Calculated properties

compound  symmetry  case  theory  remark  result
AlClF2 adsorbed on Al-terminated RuAl(100)  -  -  detailed balance with unit sticking on RPBE//rev-vdW-DF2  the same calculation in rev-vdW-DF2 missed its lab check on binding energies  lg(k_des/s⁻¹) at T = 200 °C -4.0; lg(k_des/s⁻¹) at T = 300 °C -0.3; lg(k_des/s⁻¹) at T = 400 °C 2.3
dissociative electron attachment to gas-phase NCO yielding O⁻ and CN  -  parent molecule: the neutral radical of the isocyanato ligand  PBE0-D3(BJ)//ωB97X-D3(BJ)  not checked against measurements  thermodynamic threshold energy at 0 K 4.82 eV
amorphous InGaZnO4 of low density (5.24 g/cm³)  -  O atom (neighbours Zn at 1.97 Å (which has 4 O), Zn at 2.05 Å (4 O), In at 2.09 Å (5 O), Zn at 2.13 Å (4 O); 3.0 Å from the defect) at an O vacancy holding two H (charge 0; as two H on metals; the missing O was bonded to 1 In, 1 Ga and 1 Zn; nearest metals Ga at 1.7 Å, Zn at 1.8 Å, In at 2.7 Å, Zn at 2.8 Å and In at 3.5 Å)  HSE06 on r2SCAN geometries  such values missed their lab check; a learned potential made the glass; the sign means little, as η is near 1  nuclear quadrupole coupling constant C_Q of ¹⁷O 3.66 MHz; ηQ 0.94
diamond cubic Si  Fd-3m  Sb on Si's site next to Zn on Si's site, charge 0, spin 1/2, about Cs symmetry, nucleus: Si with 4 Si at 2.35 to 2.36 Å, 3.79 Å from the atom with the most spin, mean of 2 alike, the lower in isotropic coupling's size of 2 such  DFT-HSE06  probably depends on the cell's size  spin-up minus spin-down electron count in the atom's Voronoi cell 0.015 electrons; l = 0 projected spin population in the atom's PAW sphere 0.001 electrons; p contribution to the site's PAW-sphere spin magnetisation 0.007 electrons
interstitial O2 molecule in amorphous In-Ga-Zn oxide (In:Ga:Zn = 1:2:1)  -  charge 0, as a triplet O2 molecule, with O bonded to In at 2.59 Å, and O bonded to In at 2.45 Å  DFT-r2SCAN  a learned potential made the glass  bond distance R_O–O 1.217 angstrom; harmonic wavenumber of the highest localised defect vibration (host immobilised) 1473 cm⁻¹; average Bader charge of those O atoms -0.07 e
beta-Si3N4  -  Re incorporated on the Si sublattice (Re_Si), in its lowest form at each charge  DFT-HSE06  the supercell may bias an open shell's anisotropy; not checked against measurements  formation energy sensitivity to equibiaxial tensile strain in the (001) plane for the defect with charge 0, ∂E_form/∂ε -121 meV/%; dE_f/dε for uniaxial stress ∥ [100] (ε > 0 in tension, q = 0, min. over orientations) -101 meV/%; strain derivative of the defect formation energy for uniaxial stress along [100] (tensile strain positive), charge state 0, maximum over defect orientations 26 meV/%
pristine Ru(0001)  -  reaction Ru(tmm)(CO)3 → C7H5O3Ru* + H* (by C-H scission; Ru(tmm)(CO)3 = tricarbonyl(trimethylenemethane)ruthenium) at a full inhibitor layer of butanethiol (bound by BuSH → C4H9S* + ½ H2; 5.7 per nm²), less one molecule per cell,, 1.57 nm² cell  rev-vdW-DF2//r2SCAN+rVV10  not checked against measurements; an unconfirmed saddle  energy of the transition state with respect to the separated reactants 0.90 eV; transition-state energy relative to the adsorbed state 1.36 eV; ΔETS = ETS(with inhibitor) − ETS(without inhibitor), best site on each surface 3.93 eV
Au  Fm-3m  Fe on Au's site  DFT-PBEsol  -  on-site magnetic moment of the solute 3.1 Bohr magnetons; difference in total spin moment between the defective and perfect supercells, M(defect) − M(perfect) 3.1 Bohr magnetons
pristine Cu(111) against a methylated amorphous SiO2 model of SiOCH bearing 2.8 Si-CH3 and 1.4 OH groups per nm²  -  initial uptake of tricarbonyl(2,3-dimethylbutadiene)ruthenium after the inhibitor 3-hexyne (100 Pa; a layer with a one-molecule gap in each cell wherever it stays), precursor at 10 Pa  transition-state theory on rev-vdW-DF2//r2SCAN+rVV10 (no better than guessing on published processes)  this method missed its lab check on sticking probabilities; first steps on ideal surfaces, not a film's selectivity; one patch of a glass that a learned potential made; the limits are for a further step that takes 1 s or no time; the slab may have a lower form; this approach missed its lab check on selectivity; uptake on Cu(111) is rough; uptake on SiOCH may be too low  lower bound on the uptake rate on Cu(111) relative to that on SiOCH at 250 °C, as log10 -2.6; upper bound on log10 of the uptake-rate ratio, Cu(111) to SiOCH, at 250 °C 2.1
dissociative electron attachment to gas-phase InF(NH2)2 yielding F⁻ and In(NH2)2  -  -  ωB97M-V//ωB97X-D3(BJ)  not checked against measurements  thermodynamic threshold energy at 0 K 1.58 eV
gaseous WO(NH2)⁺  -  triplet, cation of: amidooxotungsten  r2SCAN-D4//ωB97X-D3(BJ)  the singlet is spin-contaminated, so the true gap may differ much; a ground state's spin is unsure  singlet–triplet electronic energy gap (ES − ET) 0.17 eV
single gas-phase pair of neutral Be and Cs atoms  -  lowest electronic state found, head-on collision, by centre-of-mass energy  scalar-relativistic r2SCAN  not checked against measurements  minimum interatomic separation R_min in a collision at 1000 eV 0.3837 angstrom; minimum interatomic separation R_min in a collision at 3000 eV 0.2379 angstrom
Rh(CH2CHCH2)(CH2CHCH)(ads) on Rh(111)  -  -  rev-vdW-DF2  -  shortest adsorbate-surface Rh-Rh bond length 2.49 angstrom; minimum adsorbate–surface C–Rh distance 2.08 angstrom; longest Rh–C bond in the adsorbed species 2.19 angstrom; r_max(C–C), adsorbate-internal bonds 1.46 angstrom
CoI⁻ + I dissociation channel of electron attachment to an isolated CoI2 molecule  -  -  ωB97M-V//ωB97X-D3(BJ)  not checked against measurements; a ground state's spin is unsure  thermodynamic threshold energy at 0 K 1.30 eV
C2H4 adsorbed on chlorinated rutile TiO2(110), with 2.6 terminal Cl and 2.6 bridging Cl per nm²  -  coverage 0.87 per nm², intact  r2SCAN+rVV10  -  shortest C-Ti bond length between adsorbate and surface 2.96 angstrom; largest change in C–C bond distance upon adsorption 0.007 angstrom; largest change in carbon-hydrogen bond length on adsorption 0.004 angstrom
amorphous SiO2 with 4.1 OH per nm²  -  (2,4-dimethylpentadienyl)(ethylcyclopentadienyl)ruthenium adsorbed on a full inhibitor layer of (dimethylamino)trimethylsilane (bound by SiMe3(NMe2) + H* → SiC3H9* + C2H7N; 2.8 per nm²), less one molecule per cell,, 1.45 nm² cell  rev-vdW-DF2//r2SCAN+rVV10  not checked against measurements; one patch of a glass that a learned potential made; the slab has a lower form  molecular adsorption energy (negative if bound) -0.71 eV